Calculated properties

Q: What does PBEsol ΔSCF on r²SCAN+rVV10 geometries give for an N atom (in C12H29N3Ta; bonded to 2 C and Ta) of the adsorbed product of the step O-H* + Ta(NtBu)(NEt2)3 → O-Ta(NtBu)(NEt2)2* + HNEt2 on hydroxyl-covered monoclinic HfO2(001) with a bridging OH density of 7.6 × 10¹⁴ cm⁻² (surface coverage 0.95 nm⁻²) (remark: not checked against measurements; the product may have lower forms)?
A: The N 1s core-electron binding-energy shift compared with N bonded to 2 C and Ta in isolated gas-phase Ta(NtBu)(NEt2)3 is -0.26 eV.